| Formula | Symmetry | Theory | Young's modulus E [GPa] |
|---|---|---|---|
| rhombohedral NbW8Mo | R3m, rhombohedral | DFT (r2SCAN) | 372 |
| orthorhombic YRhGe | Pnma, orthorhombic | DFT (r2SCAN) | 157 |
| cubic NaIn5Se4S4 | F-43m, cubic | r2SCAN+rVV10 | 39 |
| rhombohedral Zn8(ClO4)(NO3)15 | R3, rhombohedral | r2SCAN+rVV10 | 27 |
| orthorhombic CsBaInThTe5 | Cmc2_1, orthorhombic | r2SCAN+rVV10 | 28 |
| tetragonal EuOs2Ge2 | I4/mmm, tetragonal | DFT (r2SCAN) | 160 |
| monoclinic Cu3Au2O6 | C2, monoclinic | DFT (r2SCAN) | 67 |
| rhombohedral Pb2Mg5Se7 | R-3m, rhombohedral | r2SCAN+rVV10 | 96 |
| ScBeB | P63/mmc | DFT (r2SCAN) | 255 |
| tetragonal LiIrPtGa4 | P4/mmm, tetragonal | DFT (r2SCAN) | 100 |
| monoclinic MoOsIr | P2_1/m, monoclinic | DFT (r2SCAN) | 538 |